First-principles data

* Mg3CrN4 [Pmn2_1], C(N) center (site 2 of 3), 1 in 16: HSE06 a 6.534 Å, b-axis length 5.664 Å, length of lattice vector c 5.201 Å, average distance from the impurity site to its closest neighbour 1.746 Å, relative variation of the volume per atom 1.110 %
* WPt12Al3 [P4/mmm], Hg(Al) center (site 1 of 2), 1 in 6: r2SCAN a 3.932 Å, length of lattice vector c 15.70 Å, ⟨d⟩ from the doped site to its 12 NNs 2.826 Å, relative variation of the volume per atom 1.543 %
* γ-InSe, Li(In) center (site 1 of 2), 7.14% Li: rVV10 a 4.144 Å, length of lattice vector c 24.55 Å, ⟨d⟩ from the doped site to its 4 NNs 2.663 Å, relative variation of the volume per atom -0.729 %
* Cr4TiSe8 [P-3m1]: r2SCAN a 7.227 Å, length of lattice vector c 5.969 Å
* Sc10Sn3Sb3 [P31m]: r2SCAN a 8.424 Å, length of lattice vector c 6.016 Å
* In6P3AsSb2 [Pm]: r2SCAN a 7.545 Å, b-axis length 4.353 Å, length of lattice vector c 10.66 Å
* Al4TiGeO10 [Amm2], Si(Al) center (site 2 of 2), 25% Si: r2SCAN a 10.01 Å, b-axis length 3.517 Å, length of lattice vector c 9.288 Å, ⟨d⟩ from the doped site to its 6 NNs 1.811 Å, relative variation of the volume per atom 2.144 %
* InGaAl2P4 [I-42m]: HSE06 a 5.584 Å, length of lattice vector c 11.10 Å, crystallographic density D_x 3.476 g/cm³, mean nearest-neighbor separation 2.391 Å, minimum interatomic distance 2.367 Å